First-principles data

DFT-r2SCAN predicts that NaCu$_3$Ru$_4$O$_{12}$ in Im$\bar{3}$ has a magnetic moment of 0.30 μB/atom.
DFT-r2SCAN predicts that Li$_6$MgNi$_7$O$_{16}$ in P$\bar{1}$ (remark: the magnetic order is undecided) has a magnetic moment of 0.00 μB/atom.
DFT-HSE06 gives Cu$_4$ZrS$_4$ in I$\bar{4}$2m a magnetic moment of 0.00 μB/atom.
DFT-r2SCAN predicts that CoNiGa$_2$ in P4/mmm has a magnetic moment of 0.22 μB/atom.
DFT-r2SCAN gives TaFe in R-3m a magnetic moment of 0.00 μB/atom.
r2SCAN+rVV10 predicts that AgCd$_2$AlS$_4$ in Pmn2$_1$ has a magnetic moment of 0.00 μB/atom.
DFT-r2SCAN gives MgZr$_3$Ni$_8$ in R3m a magnetic moment of 0.00 μB/atom.
DFT-PBEsol gives Ba$_2$AlGe$_2$ in C2/m a magnetic moment of 0.00 μB/atom.
r2SCAN+rVV10 gives beta-FeSe in P4/nmm a magnetic moment of 0.00 μB/atom.
r2SCAN+U gives ZnCo15(CO3)16 in R-3 a magnetic moment of 0.04 μB/atom.
DFT-r2SCAN gives Li$_2$Sm$_2$Zn$_{15}$ in R$\bar{3}$m (remark: 4f moments left out) a magnetic moment of 0.00 μB/atom.
DFT-r2SCAN predicts that Cu$_5$Nb$_{24}$S$_{40}$ in Cm (remark: the magnetic order is undecided) has a magnetic moment of 0.00 μB/atom.